DFT results

According to r2SCAN+rVV10, bismuth scandium selenide (BiSc₂Se₅) (space group R3̄m, No. 166) has a density of 5.54 g/cm³, an energy above competing phases of 132 meV/atom, a cohesive energy of 4.30 eV/atom and a states at Fermi level of 0.31 per eV per atom.
At the r2SCAN level, sodium nickel oxide (NaNi₄O₈) (space group C2/m, No. 12) shows a density of 5.23 g/cm³, a cohesive energy of 4.35 eV/atom and a states at Fermi level of 0.334 per eV per atom.
According to r2SCAN, InSe (space group I4/mmm) has a net magnetic moment of 0.00 μB per atom.
According to r2SCAN+rVV10, F₄N₂NiO₂ (space group C2/m, No. 12) has a bulk modulus of 43 GPa.
At the r2SCAN+rVV10 level, As₃CoCu₂Ge (space group P2/c, No. 13) shows a density of 6.98 g/cm³, an energy above competing phases of 241 meV/atom, a cohesive energy of 3.72 eV/atom and a states at Fermi level of 0.35 per eV per atom.
At the r2SCAN level, B2 RuSi shows a bulk modulus of 281 GPa.
According to a learned potential, on a structure that the potential relaxed and DFT didn't, AlBaNaO₆W (space group F4̄3m, No. 216) has a volume by a learned potential, on a structure that it relaxed and DFT didn't of 11.48 Å³ per atom, a formation energy by a learned potential, on a structure that it relaxed and DFT didn't of -2.808 eV per atom and an energy above rivals by a learned potential, on a structure that it relaxed and DFT didn't of 81 meV per atom.
At the r2SCAN level, iron cobalt boride (Fe₄CoB₃) (space group Cmcm, No. 63) shows a net magnetic moment of 1.33 μB per atom.
At the HSE06 level, BNO₄ (space group P2₁/c, No. 14) shows a theoretical band gap of 3.76 eV.
According to r2SCAN, calcium magnesium silicide (CaMg₁₅Si₈) (space group Pm, No. 6) has a volume of 19.9 Å³ per atom.
According to r2SCAN, barium copper oxide (Ba₃Cu₂O₅) (space group Immm, No. 71) has a density of 6.33 g/cm³, an energy above competing phases of 26 meV/atom and a cohesive energy of 4.84 eV/atom.
At the r2SCAN level, holmium gallium aluminum silicide (Ho₄Ga₂AlSi₂) (space group Cmcm, No. 63) shows a density of 7.51 g/cm³, an energy above competing phases of 37 meV/atom and a states at Fermi level of 0.45 per eV per atom.
According to r2SCAN+U+V (U and V by linear response), cesium manganese chloride (Cs₂MnCl₆) (space group Fm3̄m, No. 225) (element: Mn) has a largest moment of an atom by r2SCAN+U+V of 3.72 μB.
At the r2SCAN level, InZr2TiN5 (space group Cmc21) shows a formation energy of -1.28 eV per atom.
According to HSE06, CdHfLi₂MgO₅ (space group C2, No. 5) has a theoretical least direct gap of 4.89 eV and a theoretical band gap with spin-orbit coupling of 4.87 eV.
At the r2SCAN+rVV10 level, scandium gold phosphide (Sc₂Au₃P₄) (space group Cm, No. 8) shows a volume of 20.9 Å³ per atom.
At the r2SCAN level, B₂CoOs₄ScTa₂ (space group P4/mbm, No. 127) shows a formation energy of -0.47 eV per atom.
According to r2SCAN, B₃Co₁₀Ge (space group Fm3̄m, No. 225) has a net magnetic moment of 0.84 μB per atom.
According to r2SCAN, CrGa4Ge (space group I4/mcm) has a volume of 17.4 Å³ per atom.
At the r2SCAN level, the (012) surface plane of cesium magnesium germanide (Cs₂MgGe₄) (space group Pccn, No. 56) shows a surface energy of 0.13 J/m².
According to r2SCAN+rVV10, Ge₂Sb₅Sn₂ (space group P3m1, No. 156) has a net magnetic moment of 0.00 μB per atom.
At the r2SCAN level, iron tin germanide (FeSn₂Ge) (space group P4₂/mnm, No. 136) shows a largest atomic moment of 2.57 μB, a magnetisation of 0.35 T, a size of the spin polarisation at Fermi level of 12 % and a lead of parallel spins over the best other order of 125 meV per magnetic atom.
At the r2SCAN level, vanadium zinc silicide (V₂ZnSi₃) (space group C2, No. 5) shows a density of 5.43 g/cm³, an energy above competing phases of 61 meV/atom, a cohesive energy of 4.49 eV/atom and a states at Fermi level of 0.51 per eV per atom.
According to r2SCAN, lanthanum gadolinium oxide (La₆Gd₂O₁₁) (space group P6₃mc, No. 186) has a lead of parallel spins over the best other order of -40 meV per magnetic atom.
According to r2SCAN, molybdenum rhenium carbide (MoRe₃C₂) (space group P6̄m2, No. 187) has a volume of 11.7 Å³ per atom.
According to r2SCAN, silver nickel oxide (AgNiO₃) (space group Cmmm, No. 65) has a lowest plasma frequency of any direction of 1.76 eV, a highest plasma frequency of any direction of 2.12 eV, a plasma frequency along a of 1.76 eV, a plasma frequency along b of 1.81 eV, a plasma frequency along c of 2.12 eV and a root-mean-square Fermi velocity of 2.51 10⁵ m/s.
According to LDA, by the generalised Bloch theorem, AlIrMn₂PtSi (space group P2₁/m, No. 11) has a gain of a spin spiral over the lowest collinear order, by the generalised Bloch theorem of 0.0 meV per magnetic atom.
At the HSE06 level, BH₃Mg₃O₆ (space group P6̄m2, No. 187) shows a theoretical least direct gap of 4.58 eV.
According to r2SCAN, the (112) surface plane of Pd-Au compound PdAu (space group I4₁/amd, No. 141) has a work function of 5.30 eV.
According to r2SCAN, neodymium nickel platinum oxide (Nd₂NiPtO₆) (space group P2₁/c, No. 14) (remark: 4f moments left out) has a largest atomic moment of 1.58 μB, a magnetisation of 0.00 T and a lead of parallel spins over the best other order of -2 meV per magnetic atom.
At the r2SCAN level, rhodium silicide (Rh₃Si₅) (space group C2/m, No. 12) (ISPIN = 1) shows a formation energy of -0.56 eV per atom.
At the HSE06 level, cristobalite-like BO₄P shows a theoretical band gap of 9.52 eV.